Ni5Ta (P2/m) by DFT-HSE06 -> density of states within about 0.4 eV of the Fermi level 0.464 states/eV per atom
Nb3WMo2 (Cm) by PET-OMat-S (machine-learned potential) -> bulk modulus 217 GPa